Computed values

When an S atom (bonded to 2 H, and to Ga of the surface) of intact adsorbed H2S on clean (110) surface of GaAs (adsorption density 0.74 nm⁻²) is calculated with r²SCAN ΔSCF on r²SCAN+rVV10 geometries (remark: not checked against measurements), the S 2p3/2 binding energy shift relative to S bonded to 2 H in gas-phase H2S is -1.68 eV, the S 2p3/2 XPS shift due to initial-state effects, relative to S with 2 bonded H neighbors in H2S vapor is 1.48 eV and the S 2p3/2 final-state shift (screening part only) vs. S bonded to 2 H in H2S(g) is -3.16 eV.
When the reaction Si2H6(g) → SiH3* + SiH3* (dissociative adsorption; SiH3 goes to the Al adatom and SiH3 to the Al rest atom) at an adatom and the nearest rest atom (bare Al and bare Al) on 2×2 Al-adatom reconstruction of clean AlN(0001) (cell area 1.00 nm²) is calculated with r²SCAN+rVV10 (remark: not checked against measurements), the reactant adsorption energy (negative if bound) is -0.95 eV.
When the reaction Ni(acac)2* → Ni(acac)* + acac* on Al/Ni-terminated NiAl(110) precovered with 3.0 C2H5 per nm² (1.64 nm² cell, acac: acetylacetonate) is calculated with optB88-vdW//rev-vdW-DF2 (remark: the same calculation in rev-vdW-DF2 missed its lab check on clean surfaces' barriers; the path may rise further; only an estimate, as no saddle converged), the activation energy from the adsorbed reactant is 0.37 eV and the ETS relative to the gas-phase reactant is -1.97 eV.
When a 4-atom Zn cluster on monolayer 1T-PtSe2 (unreacted with the surface) is calculated with HSE06+D3(BJ)//r²SCAN+rVV10 (remark: the same calculation in r2SCAN+rVV10 missed its lab check; the program warned about an electronic state; the flat form isn't level), the energy of the heaped or upright form relative to the flat-lying form is 0.13 eV.
We ran LAK on r²SCAN geometries on an O atom (bonded to 1 In and 2 Ga; 3.31 Å from the defect) at an O vacancy holding one H (charge -1; as H on metal; the missing O was bonded to 2 In, 1 Ga and 1 Zn; nearest metals In at 1.7 Å, Zn at 2.2 Å, Ga at 2.3 Å, In at 3.1 Å and Ga at 3.4 Å) in amorphous oxide with a metal composition of In:Ga:Zn = 2:3:1 (remark: such values missed their lab check; a learned potential made the glass; it may ionize in a larger cell; metals trap two of the electrons, and in HSE06 such forms are almost never as stable as charge +1) and found that its ¹⁷O quadrupolar coupling constant C_Q is 5.39 MHz.
When P on the S site (PS) in zinc-blende ZnS (F-43m, #216) (net magnetization 1 μB (q = +2), 0 μB (q = +1)) is calculated with DD-r²SCAN + one-dimensional multiphonon theory with HSE06 coupling (remark: one charge is never the lowest (negative U); from an extrapolated curve; such values missed their lab check badly, and real capture can be far faster), the hole capture cross section by direct multiphonon emission at 300 K for the defect in charge state +1 is 9.7e-18 cm².
We ran DFT-PBEsol on the band of the antisymmetric Si-O stretch of O bonded to C and Si (mixed with the O-C stretch of CH3 bonded to O; 2 modes per cell) at the reacting site after the step O-H* + Si(nPr)(OMe)3 → O-Si(OMe)3* + C3H8 on SiO2(101) (α-cristobalite, 4.9 single silanols/nm²) (1.6 nm² surface cell) (remark: such values missed their lab check in r2SCAN+rVV10; the product may have lower forms) and found that its mean harmonic wavenumber weighted by IR intensity is 854 1/cm.
When Ni on the La site (NiLa) in A-type lanthanum oxide (charge q = +1, electron spin 2, symmetry ≈ Cs) is calculated with DD-PBE0 on HSE06 geometries (remark: a lower, rearranged state exists), the net spin magnetization summed over all La sites is 0.02 electrons, the net spin magnetization summed over all Ni sites is 2.06 electrons and the net spin magnetization summed over all O sites is 1.93 electrons.
When the aqueous cleavage of the Si-Si bond of Si(SiH3)2F-SiH3 (a cluster model of silicon) by water (helped by NH3) (3 further explicit waters, etchant at 1 mol/L, associative path) is calculated with ωB97M-V/C-PCM//B3LYP-D4 (remark: this method missed its lab check; in ωB97M-V/SMD it lies below a neighboring minimum, so is no barrier from that side), the Gibbs energy ΔG of transition state 3 (hydrogen transfer step) with respect to infinitely separated reactants at 25 °C is 52.0 kJ/mol.
When an In atom (with a share of the trapped electrons; neighbours O at 2.14, 2.17, 2.21 and 2.22 Å; nearest metal Ga at 2.75 Å; 3.59 Å from the defect) at an O vacancy holding one H (charge -1; as H on metal; the missing O was bonded to 1 In and 2 Ga; nearest metals In at 1.9 Å, Ga at 2.0 Å, Ga at 2.8 Å, Ga at 3.5 Å and Ga at 3.6 Å) in amorphous indium gallium oxide with an atomic In:Ga ratio of 1:5 is calculated with HSE06 ΔSCF on r²SCAN geometries (remark: not checked against measurements; a learned potential made the glass; it may ionize in a larger cell; metals trap two of the electrons, and in HSE06 such forms are almost never as stable as charge +1; without the cell's charged background, about 0.2 eV higher per unit of positive charge), the In 3d BE shift vs. mean In BE of the defect-free film is -1.13 eV.
We ran DD-r²SCAN on a substitutional Fe atom (FeC) in diamond (carbon) (global-minimum configuration found for each charge state) and found that its isotropic elastic dipole in charge state 0 (positive for lattice expansion) is 22.9 eV.
When the etch step (*Si)SiCl3 + *Ge-Cl → *Si-*Ge + SiCl4(g), where the two that stay were already bonded before the step (SiCl4 leaving, with a neighbour's Cl; once the site has reacted with 2 Cl2) on (2×1)-reconstructed Si0.5Ge0.5(100) surface with each dimer atom terminated by one chlorine atom (Si site with initial bond lengths Si–Cl 2.05, 2.05, 2.06 Å and Si–Si 2.46 Å, 2.46 Å bond cleaved, 1.22 nm² cell) is calculated with transition-state theory on r²SCAN+rVV10 (remark: this method missed its lab check on barriers; includes the strain of a crowded layer; one random arrangement of the alloy), the barrier-crossing rate constant at 25 °C, expressed as log10(k/s⁻¹) is 2.8, the barrier-crossing rate constant at 250 °C, expressed as log10(k/s⁻¹) is 7.5 and the barrier-crossing rate constant at 600 °C, expressed as log10(k/s⁻¹) is 10.1.
When SiMe3Cl adsorbed on bare amorphous Al2O3 (undissociated, 0.90 molecules/nm²) is calculated with HSE06-D3//r²SCAN+rVV10 (remark: not checked against measurements; one small patch, and a learned potential made the glass; at best metastable, as a reacted form is lower in r2SCAN+rVV10), the energy of adsorption, negative when adsorption is favorable is -1.02 eV.
We ran r²SCAN+rVV10 on Sr-Zr codoped zincblende GaN with 12.5% and 12.5% of the cations replaced, respectively (zero stress, one Ga36Sr6Zr6N48 special quasirandom structure (SQS)) and found that its average volume per cation is 25.56 Å³.
When the pre-reaction complex of the gas-phase insertion SiH2Cl2 + GeH2 → GeH2ClSiH2Cl (spin singlet) is calculated with ωB97M-V//ωB97X-D3(BJ) (remark: not checked against measurements), the 298 K enthalpy referenced to the isolated reactants is -33.9 kJ/mol.
When a regular Al-Sn bond near the interface of amorphous Al2O3 on SnO(001) (0.7 Å into the SnO from interface 1, total charge 0, reaction: Al-Sn + HF → Al-F + H-Sn) is calculated with HISS (remark: one path at one site in one model; may include a change elsewhere in the stack; not checked against measurements), the EIS − E(site⁰) − E(HF, gas) is -0.19 eV.
When an intermediate of the gas-phase ligand exchange HfI4 + Al(C2H5)3 → Hf(C2H5)I3 + Al(C2H5)2I (singlet, with both the old and the new bonds) is calculated with ωB97X-D3(BJ), the r_Hf–I (bond cleaved in the reaction) is 2.93 Å, the Mayer bond index of the Hf-I bond that the reaction cleaves is 0.65, the r_Al–C (bond cleaved in the reaction) is 2.02 Å, the Mayer bond index of the Al-C bond that the reaction cleaves is 0.69, the d(Hf–C) for the bond formed by the reaction is 2.57 Å and the Hf-C Mayer bond order (bond formed by the reaction) is 0.43.
When the Sn–Au complex (SnSi–AuSi) in diamond cubic silicon (net magnetization 2 μB (q = +1), 1 μB (q = 0)) is calculated with HISS (remark: the spin is unsure), the generalised configuration coordinate offset ΔQ between the +1 and 0 charge states is 2.34 amu^½ Å and the maximum atomic displacement between charge states +1 and 0 is 0.12 Å.
We ran ωB97X-D3(BJ) on the transition state of the gas-phase protolysis Co(EtCp)2 + HCl → Co(EtCp)Cl + EtCpH (quartet path; EtCpH: 1-ethylcyclopentadiene) and found that its breaking Co–C bond length is 2.17 Å, its Mayer bond order (MBO) of the Co–C bond being broken is 1.24, its breaking H–Cl bond length is 1.33 Å, its Mayer bond order (MBO) of the H–Cl bond being broken is 0.82, its length of the forming Co–Cl bond is 2.89 Å and its Mayer bond order between the bond-forming Co and Cl atoms is 0.20.
When Mn on the Mg site (MnMg) in normal spinel magnesium aluminate is calculated with r²SCAN with HSE06 band edges (remark: this method missed its lab check), the highest thermodynamically stable charge state is 3 e and the minimum stable charge q_min is 0.00 e.
When the dmbd (2,3-dimethylbutadiene) H-loss step Ru(dmbd)(CO)3* → Ru(CH3C(CH)C(CH2)CH3)(CO)3* + H* on Ru(0001) precovered with 7.5 NH per nm² (1.59 nm² cell, dmbd: 2,3-dimethylbutadiene) is calculated with harmonic transition-state theory on r²SCAN+rVV10//rev-vdW-DF2 (remark: the same calculation in rev-vdW-DF2 missed its lab check on clean surfaces' barriers; the layer has a lower arrangement that the search missed; may be too fast, as any rise to the separated fragments isn't counted), the common logarithm of the reaction probability per surface collision from the gas phase at 300 °C, layer blocking not included is 0.0.
When InMe3 adsorbed on bare amorphous HfO2 (coverage 0.84 per nm², reacted: split into InC2H6 (on O) and CH3 (on Hf), 1 In-C bond opened) is calculated with r²SCAN+rVV10 (remark: not checked against measurements; one small patch, and a learned potential made the glass; other products may be lower), the reactive adsorption energy E_ads vs. gas-phase adsorbate (more negative = stronger binding) is -2.18 eV.
When Pt on the Mg site (PtMg) in B1 magnesium oxide (charge +1, spin 1/2, about D4h symmetry, nucleus: Mg with 6 O at 2.02 to 2.11 Å, 4.28 Å from the atom with the most spin, mean of 2 alike) is calculated with DD-PBE0 on HSE06 geometries (remark: the isotropic part lacks core polarization), the isotropic HFCC of magnesium-25 is -5.04 MHz and the anisotropic ²⁵Mg hyperfine coupling constant b (A∥ = a + 2b) is -0.60 MHz.
We ran CCSD(T)//ωB97X-D3(BJ) on the protonolysis reaction TiBr4(g) + CH3CH2OH(g) → Ti(CH3CH2O)Br3(g) + HBr(g) (remark: the same calculation in ωB97M-V missed its lab check on transition metals' reaction enthalpies) and found that its ΔH_rxn at 298 K is -21.5 kJ/mol.
We ran DFT-PBEsol on the band of the rock of CH3 bonded to Al and Mo (the higher in wavenumber of 2 such; one mode per cell) at the reacting site after the step AlHMe2 → AlMe2* + H* on bare Mo(110) (1.1 nm² cell) (remark: such values missed their lab check in r2SCAN+rVV10; the product may have lower forms) and found that its vibrational frequency in the harmonic approximation is 618 1/cm.
We ran RPBE ΔSCF on r²SCAN+rVV10 geometries on an O atom (in C11H10Co2O5; bonded to C, and to Ti of the surface; O-C 1.21 Å, O-surface Ti 2.08 Å) of the adsorbed product of the step CCTBA → CO* + C11H10Co2O5* (CCTBA dissociates at its Co-C bond) on clean (100) surface of TiN (adsorption density 0.86 nm⁻²) (remark: not checked against measurements; the product may have lower forms) and found that its ΔEB(O 1s) + Φ(adsorbate-free surface), relative to gaseous Co2(CO)6(HC≡CtBu), O bonded to C is -4.46 eV.
When an ordered monolayer of the carboxylic acid C9H18O2 (R-COOH → RCOO* + ½ H2, R = octyl) on bare Ni(111) (4.81 molecules per nm², 1 per cell) is calculated with r²SCAN+rVV10 on rev-vdW-DF2 geometries (remark: this kind of calculation missed its lab check; such changes were mostly too negative), the work function shift ΔΦ on coating is -1.40 eV.
When gaseous SeCl(NEtMe) (name: chloro(ethylmethylamido)selenium) is calculated with G0W0@ωB97X-D3(BJ)//ωB97X-D3(BJ), the electron binding energy of occupied level 13, numbered downward from the highest with degenerate levels taken together is 16.5 eV and the electron binding energy of occupied level 14, numbered downward from the highest with degenerate levels taken together is 19.1 eV.
We ran DD-PBE0 on HSE06 geometries on Hg on the Ga site (HgGa) in 3C-gallium phosphide (charge 0, spin 1/2, about Cs symmetry, nucleus: P with 4 Ga at 2.35 to 2.37 Å, 3.76 Å from the atom with the most spin) (remark: probably depends on the cell's size; sensitive to the k-mesh) and found that its site spin magnetisation (Voronoi-cell integration) is 0.027 electrons.
When an MFM capacitor at 0 V (ferroelectric: tetragonal P4mm BaTiO3 (001), both electrodes: Pt (001)) (17 cation planes, terminated by TiO2, fcc Pt lattice-matched to the film, abrupt interfaces, single-domain polarization, all outermost cations at the top interface substituted by Sn, upward polarization (toward the top)) is calculated with r²SCAN+rVV10 (remark: not checked against measurements), the out-of-plane polarization at the film center normalized to the bulk value is 124 %.
When a surface Zn atom (bonded to 2 F and 3 O; 1.3 Å below the adsorbate-free surface's top heavy atom) beside reacted XeF2 (split into FXe (on O) and F (on Zn)) on fluorinated wurtzite ZnO(10-10), with 11.9 F per nm² (coverage 0.75 per nm²) is calculated with r²SCAN ΔSCF on r²SCAN+rVV10 geometries (remark: its lab check passed, but had no case like this; the surface is metastable, as it has a lower form; other products may be lower), the EB(Zn 2p3/2) − EB(substrate Zn 2p3/2) is 0.53 eV, the ΔBE_initial(Zn 2p3/2) vs. substrate peak is -0.17 eV and the relaxation contribution to the Zn 2p3/2 chemical shift with respect to the substrate peak is 0.70 eV.
When gaseous ZrF2(NMe2)2 (name: bis(dimethylamido)difluorozirconium) is calculated with G0W0@ωB97X-D3(BJ)//ωB97X-D3(BJ) (remark: not checked against measurements), the electron binding energy of occupied level 19, numbered downward from the highest with degenerate levels taken together is 37.1 eV and the electron binding energy of occupied level 20, numbered downward from the highest with degenerate levels taken together is 38.0 eV.